Relaxed structures from a DFT study of Ga on Si's site next to O on C's site in SiC (P63mc); 4H polytype

They can include metastable forms, forms that only their symmetry keeps from distorting, and reference structures, such as a clean host or a free molecule. Many lattices were held, and may come from another functional. Learned potentials proposed many of the starting structures, and made any amorphous part.

A supercell with the defect (47 C, 1 Ga, 1 O and 47 Si atoms, net moment 1 μB), relaxed in r2SCAN:
96
Lattice="9.2337 5.3311 0 -9.2337 5.3311 0 0 5.3311 10.0772" pbc="T T T"
Si -1.528 2.689 0.024
Si 4.62 2.675 0.011
Si -9.212 5.329 0.016
Si 0.001 5.339 0.002
Si 6.168 5.333 0.012
Si -1.533 8.006 0.016
C -1.541 2.677 1.91
C 1.539 2.664 1.885
C -6.162 5.329 1.885
C -3.084 5.332 1.889
C -0.004 5.331 1.899
C 3.08 5.327 1.873
C 6.155 5.344 1.902
C -4.627 7.994 1.901
C -1.533 7.994 1.906
C 1.536 7.994 1.885
C 4.616 7.986 1.875
C 0.001 10.659 1.897
Si 0.004 1.776 2.519
Si -4.628 4.434 2.501
Si 1.539 4.44 2.516
Si 4.616 4.444 2.52
Si -1.548 4.451 2.535
Si -6.16 7.105 2.522
Si -3.081 7.111 2.516
Si 0.001 7.107 2.529
Si 3.072 7.1 2.507
Si 6.154 7.111 2.532
Si -1.54 9.775 2.527
Si 1.537 9.768 2.52
C 1.53 4.437 4.411
C -6.161 7.102 4.415
C -3.087 7.106 4.419
C -0.005 7.103 4.421
C 3.063 7.095 4.392
C 6.151 7.11 4.421
C -4.623 9.774 4.412
C -1.544 9.771 4.419
C 1.529 9.765 4.411
C 4.592 9.76 4.395
C 0.003 12.435 4.402
C -1.569 4.454 4.453
Si -3.135 5.337 4.969
Si -0.006 5.33 5.043
Si 3.069 5.329 5.036
Si -7.7 7.994 5.039
Si -4.627 8.004 5.03
Si -1.541 7.997 5.038
Si 1.536 7.991 5.039
Si 4.594 7.979 5.032
Si 7.701 7.987 5.043
Si -3.082 10.663 5.043
Si -0.004 10.661 5.038
Si 3.058 10.655 5.028
O 5.877 10.716 6.723
C 0.029 5.314 6.923
C -4.608 7.991 6.918
C -1.537 8.023 6.92
C 1.524 7.99 6.924
C 4.522 7.952 6.881
C -6.155 10.646 6.923
C -3.076 10.666 6.929
C 0.007 10.658 6.925
C 3.063 10.654 6.917
C -1.45 13.295 6.889
C 1.558 13.324 6.926
Si 3.062 8.868 7.544
Si -4.63 11.549 7.547
Si 4.553 11.573 7.525
Si 1.551 6.219 7.559
Ga 6.148 8.779 7.59
Si -6.156 8.881 7.554
Si -3.076 8.892 7.556
Si 0.006 8.89 7.56
Si -1.525 11.554 7.552
Si 1.533 11.554 7.554
Si 0.016 14.202 7.554
Si -1.322 6.342 7.66
C -6.149 8.886 9.449
C 3.08 8.884 9.443
C 4.641 11.542 9.405
C -4.613 11.561 9.448
C -1.516 6.238 9.497
C 1.548 6.221 9.452
C -3.07 8.89 9.451
C 0.004 8.896 9.456
C -1.534 11.561 9.453
C 1.544 11.554 9.451
C 0.004 14.222 9.452
C 6.161 8.905 9.551
Si -4.607 7.995 10.06
Si 1.543 7.998 10.073
Si -6.148 10.666 10.071
Si -3.074 10.672 10.068
Si 3.084 10.655 10.057
Si 1.542 13.33 10.073

A supercell with the defect (47 C, 1 Ga, 1 O and 47 Si atoms, net moment 1 μB), relaxed in HSE06:
96
Lattice="9.2337 5.3311 0 -9.2337 5.3311 0 0 5.3311 10.0772" pbc="T T T"
Si -1.529 2.688 0.023
Si 4.619 2.674 0.012
Si -9.213 5.329 0.014
Si 0.001 5.339 0.002
Si 6.166 5.333 0.015
Si -1.534 8.006 0.016
C -1.542 2.676 1.91
C 1.539 2.664 1.885
C -6.162 5.329 1.885
C -3.084 5.332 1.889
C -0.005 5.331 1.9
C 3.08 5.327 1.873
C 6.155 5.344 1.904
C -4.627 7.994 1.902
C -1.533 7.994 1.907
C 1.536 7.994 1.885
C 4.615 7.987 1.876
C 0 10.659 1.897
Si 0.003 1.776 2.518
Si -4.628 4.434 2.502
Si 1.539 4.44 2.515
Si 4.616 4.444 2.52
Si -1.548 4.451 2.535
Si -6.161 7.104 2.522
Si -3.081 7.111 2.516
Si 0.002 7.107 2.529
Si 3.072 7.1 2.506
Si 6.154 7.112 2.532
Si -1.54 9.774 2.527
Si 1.537 9.767 2.52
C 1.531 4.437 4.411
C -6.161 7.102 4.415
C -3.088 7.107 4.418
C -0.005 7.103 4.421
C 3.063 7.095 4.391
C 6.151 7.11 4.422
C -4.623 9.775 4.413
C -1.544 9.771 4.419
C 1.529 9.765 4.41
C 4.593 9.76 4.397
C 0.003 12.435 4.401
C -1.569 4.454 4.453
Si -3.134 5.338 4.972
Si -0.006 5.329 5.042
Si 3.069 5.329 5.035
Si -7.7 7.993 5.039
Si -4.627 8.005 5.029
Si -1.542 7.998 5.037
Si 1.536 7.991 5.038
Si 4.593 7.979 5.032
Si 7.702 7.987 5.042
Si -3.082 10.664 5.042
Si -0.004 10.661 5.037
Si 3.058 10.654 5.028
O 5.886 10.725 6.727
C 0.028 5.314 6.923
C -4.609 7.993 6.918
C -1.538 8.023 6.92
C 1.523 7.99 6.924
C 4.522 7.952 6.882
C -6.155 10.646 6.924
C -3.076 10.667 6.929
C 0.008 10.658 6.925
C 3.064 10.654 6.917
C -1.45 13.294 6.889
C 1.558 13.324 6.926
Si 3.062 8.867 7.544
Si -4.631 11.549 7.546
Si 4.556 11.573 7.524
Si 1.551 6.219 7.559
Ga 6.149 8.776 7.592
Si -6.156 8.881 7.554
Si -3.077 8.893 7.556
Si 0.006 8.89 7.56
Si -1.523 11.553 7.552
Si 1.534 11.554 7.554
Si 0.016 14.201 7.553
Si -1.316 6.347 7.661
C -6.149 8.886 9.449
C 3.079 8.884 9.442
C 4.641 11.542 9.406
C -4.614 11.56 9.449
C -1.519 6.236 9.495
C 1.547 6.221 9.452
C -3.071 8.89 9.451
C 0.003 8.895 9.456
C -1.534 11.561 9.453
C 1.543 11.554 9.451
C 0.004 14.222 9.452
C 6.16 8.905 9.552
Si -4.607 7.995 10.06
Si 1.542 7.998 10.072
Si -6.148 10.666 10.071
Si -3.075 10.672 10.068
Si 3.084 10.655 10.057
Si 1.542 13.33 10.072

A supercell with the defect (47 C, 1 Ga, 1 O and 47 Si atoms, net moment 1 μB), relaxed in PBEsol:
96
Lattice="9.2337 5.3311 0 -9.2337 5.3311 0 0 5.3311 10.0772" pbc="T T T"
Si -4.616 2.676 -0.001
Si 4.608 2.67 0.016
Si 6.152 5.328 0.023
Si -1.538 8.001 0.018
C -1.544 2.665 1.89
C 1.538 2.664 1.884
C -6.161 5.33 1.892
C -3.082 5.334 1.887
C -0.002 5.33 1.893
C 3.078 5.329 1.879
C 6.153 5.342 1.908
C -4.631 7.993 1.905
C -1.53 7.994 1.907
C 1.535 7.995 1.884
C 4.617 7.997 1.891
C -0.006 10.66 1.88
Si 0.002 1.773 2.511
Si -4.62 4.443 2.517
Si -1.542 4.444 2.517
Si 1.539 4.439 2.516
Si 4.614 4.443 2.524
Si -6.163 7.105 2.526
Si -3.08 7.114 2.512
Si 0.003 7.105 2.527
Si 3.072 7.104 2.511
Si 6.154 7.112 2.533
Si -1.539 9.775 2.525
Si 1.535 9.77 2.516
C -1.542 4.44 4.427
C 1.539 4.436 4.41
C -6.155 7.102 4.418
C -3.078 7.111 4.415
C 0.001 7.102 4.419
C 3.071 7.099 4.395
C 6.157 7.109 4.422
C -4.619 9.775 4.415
C -1.536 9.775 4.416
C 1.541 9.767 4.41
C 4.621 9.773 4.429
C 0.009 12.43 4.396
Si -3.078 5.342 4.95
Si 0.004 5.327 5.034
Si 3.073 5.329 5.036
Si -7.697 7.993 5.038
Si -4.622 8.005 5.033
Si -1.535 8.005 5.033
Si 1.542 7.993 5.038
Si 4.603 7.982 5.038
Si 7.709 7.982 5.038
Si -3.078 10.662 5.042
Si 0.005 10.659 5.036
Si 3.072 10.658 5.035
O -3.085 5.515 6.844
C -0.026 5.319 6.919
C -4.612 8.002 6.92
C -1.55 8.005 6.919
C 1.519 7.989 6.923
C 4.525 7.954 6.886
C -6.175 10.647 6.924
C 0.012 10.646 6.924
C -3.081 10.67 6.928
C 3.1 10.654 6.922
C -1.452 13.285 6.887
C 1.553 13.322 6.923
Si 3.063 8.866 7.548
Si 0.009 14.197 7.549
Si 1.523 6.22 7.557
Si -1.477 6.282 7.578
Ga 6.151 8.732 7.61
Si -6.163 8.88 7.555
Si -3.082 8.9 7.551
Si -0.002 8.88 7.556
Si -4.64 11.549 7.551
Si -1.525 11.548 7.552
Si 1.544 11.554 7.556
Si 4.552 11.609 7.579
C -1.557 6.22 9.44
C 1.531 6.221 9.449
C -3.083 8.895 9.446
C 3.072 8.886 9.444
C -4.626 11.559 9.449
C 1.536 11.552 9.449
C 4.624 11.553 9.441
C -0.004 14.218 9.445
C -6.158 8.888 9.451
C -0.008 8.888 9.451
C -1.541 11.559 9.451
C 6.151 8.897 9.557
Si -0.002 5.327 10.068
Si -1.546 8.006 10.076
Si 1.535 7.998 10.071
Si -6.159 10.666 10.074
Si -3.082 10.674 10.066
Si -0.005 10.666 10.074
Si 3.072 10.657 10.067
Si 1.535 13.329 10.072

A supercell with the defect (47 C, 1 Ga, 1 O and 47 Si atoms, net moment 1 μB), relaxed in RPBE:
96
Lattice="9.2337 5.3311 0 -9.2337 5.3311 0 0 5.3311 10.0772" pbc="T T T"
Si -1.546 2.675 -0.001
Si 4.608 2.67 0.018
Si 6.152 5.328 0.024
Si -1.537 8.001 0.019
C -1.544 2.665 1.89
C 1.538 2.664 1.884
C -6.161 5.33 1.891
C -3.082 5.334 1.887
C -0.002 5.33 1.892
C 3.078 5.328 1.879
C 6.153 5.342 1.909
C -4.632 7.993 1.906
C -1.53 7.993 1.908
C 1.535 7.995 1.884
C 4.617 7.997 1.891
C -0.006 10.66 1.881
Si 0.002 1.773 2.511
Si -4.62 4.443 2.516
Si -1.542 4.444 2.516
Si 1.539 4.439 2.516
Si 4.614 4.444 2.524
Si -6.163 7.105 2.526
Si -3.08 7.114 2.511
Si 0.003 7.105 2.527
Si 3.072 7.104 2.51
Si 6.154 7.112 2.533
Si -1.539 9.775 2.526
Si 1.535 9.77 2.516
C -1.542 4.44 4.427
C 1.538 4.436 4.41
C -6.156 7.102 4.419
C -3.078 7.112 4.413
C 0.001 7.102 4.419
C 3.07 7.098 4.394
C 6.156 7.11 4.422
C -4.619 9.775 4.415
C -1.536 9.775 4.416
C 1.541 9.767 4.41
C 4.62 9.773 4.427
C 0.009 12.43 4.395
Si -3.079 5.343 4.944
Si 0.003 5.327 5.033
Si 3.072 5.329 5.036
Si -7.697 7.993 5.038
Si -4.622 8.006 5.033
Si -1.535 8.006 5.033
Si 1.542 7.993 5.038
Si 4.601 7.982 5.037
Si 7.709 7.982 5.037
Si -3.079 10.662 5.043
Si 0.005 10.659 5.036
Si 3.072 10.657 5.035
O -3.087 5.518 6.842
C -0.026 5.318 6.92
C -4.612 8.004 6.92
C -1.55 8.007 6.919
C 1.518 7.989 6.923
C 4.518 7.95 6.883
C -6.176 10.647 6.925
C 0.013 10.646 6.924
C -3.081 10.67 6.928
C 3.099 10.653 6.922
C -1.445 13.282 6.884
C 1.554 13.322 6.923
Si 3.061 8.866 7.548
Si 0.01 14.196 7.549
Si 1.523 6.22 7.557
Si -1.471 6.286 7.581
Ga 6.151 8.733 7.61
Si -6.163 8.88 7.556
Si -3.082 8.9 7.55
Si -0.001 8.88 7.556
Si -4.641 11.548 7.551
Si -1.523 11.547 7.552
Si 1.545 11.553 7.557
Si 4.548 11.611 7.58
C -1.556 6.22 9.442
C 1.531 6.221 9.449
C -3.082 8.894 9.446
C 3.073 8.886 9.444
C -4.626 11.559 9.449
C 1.536 11.552 9.449
C 4.625 11.552 9.442
C -0.004 14.218 9.445
C -6.158 8.888 9.451
C -0.007 8.888 9.451
C -1.54 11.559 9.451
C 6.151 8.898 9.565
Si -0.002 5.327 10.069
Si -4.616 8.007 10.076
Si 1.535 7.998 10.071
Si -6.159 10.666 10.073
Si -3.082 10.674 10.066
Si -0.005 10.666 10.074
Si 3.072 10.657 10.067
Si 1.535 13.329 10.072
